First-principles data

Task: estimate the r²SCAN result for the neutral V_Mn defect (site 1 of 2) in FeMn2Sr3O9 (space group P3m1) (45-atom cell, from the pure elements) (remark: doubtful).
Answer: defect formation energy 7.49 eV